clean (0001) facet of α-phase Al<sub>2</sub>O<sub>3</sub>, ordered monolayer of the sulfonic acid C18H38O3S (R-SO3H → RSO3* + H*, R = octadecyl, H* on a surface anion), 5.11 molecules per nm², 1 per cell / rev-vdW-DF2 (remark: this kind of calculation missed its lab check) / z<sub>max</sub>(molecules) − z<sub>max</sub>(uncoated surface), excluding H atoms: 23.5 Å